Computed values

InGaNAs in No. 160 | PBE | formation energy per atom: 0.21 eV atom⁻¹
Cs3Ta2NbO9 in No. 164 | LDA (remark: doubtful: it includes the strain energy of another functional's geometry) | formation energy per atom: -2.73 eV atom⁻¹